We ran r2SCAN+rVV10 on a shorted capacitor of polar (Pca21) Hf0.5Zr0.5O2 (001) between Mo(110) electrodes (8 cation planes thick, ordered alloy, bcc Mo strained to fit the film, abrupt single-domain model, polarization counted from cubic fluorite, with Sc in place of all the outermost cations and 1/2 O removed for each outermost cation at its top interface, at the top electrode) (remark: this method missed its lab check; includes any change in the interface's bonding) and found that its change in the interfacial barrier E_C − E_F on ferroelectric switching (P away from minus toward the electrode) is 1.74 eV and its λ_eff is 0.178 Å.
We ran RPBE//rev-vdW-DF2 on the reaction Mo((CH3)3CN)2Cl2* + H* → Mo((CH3)3CN)2Cl* + HCl* on Mo(110) precovered with 11.4 H per nm² (1.75 nm² cell) (remark: the clean surface was searched harder than the layer; only an estimate, as no saddle converged; the clean surface's cell may differ in width; the clean surface's value is doubtful) and found that its ΔE_a,app (covered − clean), with gas-phase reference states is 1.51 eV.
When V_O defect in the interface region of a-SiO2 on a-InGaZnO4 (0.8 Å into the amorphous InGaZnO4 from interface 1, total charge +2, reaction: among the atoms of H in the O vacancy + H on a nearby anion, a step that breaks Zn-O, Zn-O, O-H and Si-H and forms Ga-O, Zn-O, Zn-O, O-H and Si-H) is calculated with HSE06 (remark: one path at one site in one model; a more direct path may be much lower; may include a change elsewhere in the stack; only one step of a longer route, starting from an intermediate; not checked against measurements), the activation energy of the reverse reaction is 0.95 eV.
We ran RPBE//r2SCAN+rVV10 on the reaction SiCl4 → SiCl3* + Cl* (dissociative adsorption) on uncovered Rh(111) surface (0.99 nm² cell) (remark: not checked against measurements; its electronic state is in doubt; r2SCAN+rVV10's magnetism here may be an artefact) and found that its adsorption energy prior to reaction, negative for binding is 0.69 eV, its reaction energy ΔE, separated reactants → product is -0.55 eV and its energy of reaction from isolated reactants to product, at the best site identified is -0.68 eV.
When the gas-phase dissociative electron attachment e⁻ + AcOnBu → CH3CH2CH2CHOC(O)CH3⁻ + H (parent molecule: butyl acetate) is calculated with CCSD(T)//ωB97X-D3(BJ) (remark: not checked against measurements), the thermochemical threshold at 0 K is 3.59 eV.
We ran HSE06 on a Cd substitutional on Hf in CdI2-type hafnium(IV) sulfide (remark: not converged with the cell's size; a charge may not be stable) and found that its (0/-) CTL above the VBM is 0.44 eV, its (0/-) CTL below the CBM is 1.42 eV, its (-/2-) CTL above the VBM is 0.52 eV and its (-/2-) CTL below the CBM is 1.34 eV.
We ran HSE06 ΔSCF on r2SCAN+rVV10 geometries on a C atom (in C2H7GaNO; bonded to 3 H and N; one of 2 alike) of the adsorbed product of the step O-Ga(NMe2)2* + H2O → O-Ga(NMe2)(OH)* + HNMe2 (earlier: Ga(NMe2)3 monomer binds at O-H and loses NMe2 as HNMe2) on a-InGaZnO4 functionalized with OH at 6.9 groups/nm² (coverage 0.86 per nm²) (remark: not checked against measurements; one small patch, and a learned potential made the glass; the surface is metastable, as it has a lower form; the product may have lower forms) and found that its core-level C 1s binding-energy shift (relative to C bonded to 3 H and N in gaseous Ga(NMe2)3) is -0.08 eV.
We ran rev-vdW-DF2//r2SCAN+rVV10 on the ligand transfer O* + MoF6 → O-MoF5* + F*, which hands F to a top In atom (originally bonded to 5 O) on pristine bixbyite In2O3(111) surface (1.78 nm² cell) (remark: not checked against measurements) and found that its pre-reaction adsorption energy, negative for a bound state is -1.26 eV.
When an In atom (with a share of the trapped electrons; neighbours O at 2.03, 2.17 and 2.18 Å; nearest metal Zn at 2.51 Å; 3.35 Å from the defect) at interstitial H (charge -1; as a hydroxyl; nearest metals Zn at 2.5 Å, Zn at 2.6 Å, Zn at 2.7 Å, Zn at 2.7 Å and In at 2.9 Å) in amorphous oxide of In and Zn in the atomic ratio 1:3 is calculated with LAK ΔSCF on r2SCAN geometries (remark: not checked against measurements; a learned potential made the glass; it may ionize in a larger cell; metals trap two of the electrons, and in HSE06 such forms are almost never as stable as charge +1; includes a lasting rearrangement of the glass; without the cell's charged background, about 0.2 eV higher per unit of positive charge), the indium 3d core-level binding energy minus its mean value in the film without defects is -0.50 eV.
When a Hf atom (bonded to 4 O, and to Ru of the surface) of intact adsorbed Hf(OtBu)4 on Ru(0001) (clean surface) (coverage 0.63 per nm²) is calculated with PBEsol ΔSCF on r2SCAN+rVV10 geometries (remark: not checked against measurements; less sure for a transition metal in a compound), the core-level Hf 4f7/2 binding-energy shift (relative to Hf bonded to 4 O in gaseous Hf(OtBu)4, after adding the adsorbate-free surface's work function) is -0.48 eV.
We ran LAK on r2SCAN geometries on an O atom (bonded to 3 Ga; 2.67 Å from the defect) at an O vacancy holding one H (charge -1; as H on metal; the missing O was bonded to 1 In and 2 Ga; nearest metals Ga at 1.4 Å, Ga at 1.6 Å, In at 2.4 Å, Ga at 2.9 Å and Ga at 3.4 Å) in amorphous oxide of In and Ga in the atomic ratio 1:5 (remark: such values missed their lab check; a learned potential made the glass; metals trap two of the electrons, and in HSE06 such forms are almost never as stable as charge +1) and found that its ¹⁷O NMR quadrupolar coupling parameter C_Q is 5.37 MHz.
When an O atom (bonded to 3 In and 1 Zn; 3.01 Å from the defect) at an O vacancy (charge 0; the missing O was bonded to 2 In, 1 Ga and 1 Zn; nearest metals Ga at 1.5 Å, In at 2.1 Å, In at 2.6 Å, Zn at 2.9 Å and Zn at 3.0 Å) in a-InGaZnO (In:Ga:Zn = 3:2:1) is calculated with HSE06 on r2SCAN geometries (remark: such values missed their lab check; a learned potential made the glass; the sign means little, as η is near 1), the ¹⁷O NMR quadrupolar coupling parameter C_Q is 3.07 MHz.
When a metal with a share of the trapped electrons at an O vacancy (charge 0) in a-InGaZnO (In:Ga:Zn = 1:1:4) is calculated with r2SCAN ΔSCF (remark: not checked against measurements; a learned potential made the glass), the average Zn 2p chemical shift at 22 zinc sites from the mean zinc binding energy in the defect-free film is 0.16 eV, the lowest Zn 2p chemical shift from the mean zinc binding energy in the defect-free film (22 sites where the atom is zinc) is -0.19 eV, the Zn 2p BE shift vs. the defect-free film's Zn mean (highest of 22 sites occupied by Zn) is 0.81 eV and the 1σ spread of the Zn 2p core-level binding-energy shift over 22 sites where that atom is Zn is 0.27 eV.
When the band of the O-H stretch of weakly hydrogen-bonded OH bonded to Si (the lower in wavenumber of 2 such; 2 modes per cell) at the reacting site before the step O-H* + SiMe2(NMe2)2 → O-SiMe2(NMe2)* + HNMe2 on α-cristobalite SiO2(101) surface with 4.9 single silanol groups per nm² (1.6 nm² cell) is calculated with PBEsol (remark: not checked against measurements), the IR band intensity per simulation cell (electric field along the surface normal) is 28 km/mol.
When a Ga atom (bonded to 4 O; 2.83 Å from the defect) at an O vacancy (charge +2; the missing O was bonded to 1 In, 1 Ga and 1 Zn; nearest metals Ga at 2.4 Å, Zn at 2.6 Å, In at 2.6 Å, Ga at 2.8 Å and Ga at 2.9 Å) in amorphous In-Ga-Zn oxide (In:Ga:Zn = 1:4:1) is calculated with LAK on r2SCAN geometries (remark: such values missed their lab check; a learned potential made the glass), the ⁷¹Ga C_Q is -11.1 MHz.
We ran transition-state theory with Eckart tunneling on r2SCAN-D4//ωB97X-D3(BJ) on the gas-phase abstraction pathway from Pt(CH3)2(CO)2 + Cl to Pt(CH2)(CH3)(CO)2 + HCl (remark: not checked against measurements; overstated, as the saddle lies below the reactants) and found that its log10 k_HPL at 100 °C (k in cm³/molecule/s) is -9.4, its log10 k_HPL at 200 °C (k in cm³/molecule/s) is -9.4, its log10 k_HPL at 300 °C (k in cm³/molecule/s) is -9.3 and its log10 k_HPL at 400 °C (k in cm³/molecule/s) is -9.3.